First-principles data

At the r2SCAN+rVV10 level, an isolated Au atom adsorbed on 1L-MoS$_{2}$ at +3% biaxial strain (remark: this method missed its lab check on metal adatoms) shows an adatom adsorption energy, E$_{ads}$ = E(slab+atom) − E(slab) − E(atom) of -1.064 eV.
At the optB86b-vdW on r2SCAN geometries level, a magnesium-on-silicon substitution in Pd$_{2}$Si [#189] (most favorable crystallographically distinct site, rich conditions limited only by the pure elements or spontaneous vacancies, no other intermetallics or compounds included) (remark: not checked against measurements) shows a heat of solution of bulk magnesium at the Pd-rich limit of -1.78 eV and a heat of solution of bulk magnesium at the Si-rich limit of 0.24 eV.